DFT results

ordered Mg₀.₅Zn₀.₅Te (space group P3̄1m); LDA (VWN) (remark: doubtful: it includes the strain energy of another functional's geometry); mixing energy relative to MgTe and ZnTe in the P63/mmc structure: 29.87 meV per atom
Mg₅Te₆Zn (space group P3̄1m); OFR2; mixing energy relative to MgTe and ZnTe in the P63/mmc structure: 12.70 meV per atom
MgZn5Te6 (space group P-31m); LDA (VWN) (remark: doubtful: it includes the strain energy of another functional's geometry); mixing energy relative to MgTe and ZnTe in the P63/mmc structure: 17.45 meV per atom